Simulation summary

With PBEsol, we obtain for Ba3Fe2CuO8 (Pmmm, no. 47) a net moment of 0.54 μB/atom.